ωB97X-D3(BJ) predicts that the pre-reaction complex of the gas-phase ligand exchange BH2Br + AlH3 → BH3 + AlH2Br (singlet spin state) has a d(B–Br) for the bond broken by the reaction of 1.97 angstrom, a B-Br MBO (bond broken on reaction) of 1.15, a d(Al–H) for the bond broken by the reaction of 1.76 angstrom, an Al-H MBO (bond broken on reaction) of 0.41, a boron–hydrogen distance for the bond that the reaction forms of 1.28 angstrom and a B-H Mayer bond order (bond formed by the reaction) of 0.54.